Formula  Symmetry  Method  Result
anti-ThCr2Si2-type La2BiO2  -  r2SCAN meta-GGA  elastic constant (C11) 115 GPa; elastic constant (C12) 54.1 GPa; elastic constant (C13) 37.0 GPa; elastic constant (C33) 95.5 GPa; elastic constant (C44) 24.2 GPa; elastic constant (C66) 47.8 GPa
Sc3RhC4  C2/m  r2SCAN meta-GGA  elastic constant (C44) 124 GPa; elastic constant (C55) 123 GPa; elastic constant (C66) 127 GPa; elastic constant (C15) -22.0 GPa; elastic constant (C25) -19.1 GPa; elastic constant (C35) -24.6 GPa
tetragonal Mg4IrPd3  P4/mmm  r2SCAN meta-GGA  elastic constant (C11) 206 GPa; elastic constant (C12) 51.8 GPa; elastic constant (C13) 92.0 GPa; elastic constant (C33) 169 GPa; elastic constant (C44) 71.5 GPa; elastic constant (C66) 27.0 GPa
monoclinic InIrF6  C2/m  r²SCAN+rVV10  elastic constant (C11) 155 GPa; elastic constant (C12) 2.0 GPa; elastic constant (C13) 114 GPa; elastic constant (C22) 54.1 GPa; elastic constant (C23) 13.2 GPa; elastic constant (C33) 157 GPa
monoclinic MgWO4  C2/c  r²SCAN+rVV10  elastic constant (C11) 248 GPa; elastic constant (C12) 33.1 GPa; elastic constant (C13) 92.1 GPa; elastic constant (C22) 44.2 GPa; elastic constant (C23) 21.0 GPa; elastic constant (C33) 226 GPa
hexagonal MnSn  P6/mmm  r2SCAN meta-GGA  elastic constant (C11) 129 GPa; elastic constant (C12) 34.0 GPa; elastic constant (C13) 23.5 GPa; elastic constant (C33) 149 GPa; elastic constant (C44) 43.7 GPa
tetragonal SrRhPtGa2  P4/nmm  r2SCAN meta-GGA  elastic constant (C11) 151 GPa; elastic constant (C12) 77.2 GPa; elastic constant (C13) 88.7 GPa; elastic constant (C33) 144 GPa; elastic constant (C44) 36.9 GPa; elastic constant (C66) 36.2 GPa
monoclinic CdFe2Br8  C2/m  r²SCAN+U+rVV10  elastic constant (C44) 4.5 GPa; elastic constant (C55) 6.7 GPa; elastic constant (C66) 6.0 GPa; elastic constant (C15) -2.2 GPa; elastic constant (C25) 0.1 GPa; elastic constant (C35) 0.5 GPa